Computed values

formula & system & functional & largest Cl-Sb-O angle [degrees] \\
\hline
gaseous SbOCl3⁻ & doublet, anion of: trichlorooxoantimony & ωB97X-D3(BJ) & 109 \\
gaseous SbCl3(OH2)⁺ & doublet, cation of: aquatrichloroantimony & ωB97X-D3(BJ) & 159 \\